First-principles data

[MACE-MPA-0 (machine-learned potential)] CuInS [R3̄m, no. 166]: softest optical mode frequency at q = 0 (negative if unstable) = -53.29 cm⁻¹
[r²SCAN] YMgNO [Pca2₁, no. 29]: G_VRH = 82.31 GPa, Hill-averaged Young's modulus = 202.7 GPa, Poisson's ratio ν_H in the Hill approximation = 0.231, polycrystalline longitudinal sound velocity = 7.155 km s⁻¹, polycrystalline shear wave velocity = 4.231 km s⁻¹
[rev-vdW-DF2] AlSe, 2D sheet, biaxially strained in plane by -2%: calculated band gap = 2.14 eV
[r²SCAN] TaHfSiGe [P2₁/m, no. 11]: calculated band gap = 0.00 eV
[PET-MAD-S 1.6+D3(BJ) (machine-learned potential)] Zn4SeSTe2 [Aem2]: heat of formation = -0.74 eV atom⁻¹
[AM05] SnZnY [P6₃/mmc, no. 194], (0001) plane strained biaxially by -0.5%: calculated band gap = 0.00 eV
[HISS] AuRb₂K₃O₂Te [P4̄m2, no. 115]: electron band mass = 0.89 m0
[HSE] MnFe₂ [C2/m, no. 12], uniaxial strain ε = +1.5% along [010]: average DOS within approximately ±0.4 eV of the Fermi level = 0.391 states/eV per atom, largest local magnetic moment (spin contribution) = 3.426 μB
[PBEsol+DMFT] H₄MnSb₃NS₆ [R3, no. 146], fixed H₄MnAs₃NS₆ cell: max. long-lived d moment (PM state) = 4.798 μB, maximum equal-time d-shell moment = 4.820 μB
[v2-sregTM] Ni₂PdPtMn₂ [P4/mmm, no. 123]: average DOS within approximately ±0.2 eV of the Fermi level = 0.691 states/eV per atom, spin polarisation near the Fermi level = -43.17 %, largest local magnetic moment (spin contribution) = 3.728 μB
[HSE] PtNi₅Co₄ [Amm2, no. 38], [100], [001] shear strain component = +5.4% (remark: doubtful: the cells may be in different spin or electronic states, so their differences needn't come from the stated change): total magnetic moment per atom = 1.23 μB per atom
[PET-OMat-S (machine-learned potential)] Mn₁₂La [I4/mmm, no. 139]: G_VRH = 54.90 GPa, Hill-averaged Young's modulus = 140.6 GPa, C11 = 188.4 GPa, C12 = 53.59 GPa, C13 = 70.45 GPa, C33 = 196.1 GPa